First-principles data

| Crystal | Case | Theory | Remark | NQCC C_Q for ¹⁷O [MHz] | EFG tensor asymmetry |
|---|---|---|---|---|---|
| amorphous In-Ga-Zn oxide (In:Ga:Zn = 1:3:2) | O atom (bonded to 3 Ga at 1.85 to 1.89 Å), defect-free, quenched sample 6 | r2SCAN meta-GGA | such values missed their lab check; a learned potential made the glass | 6.02 | 0.10 |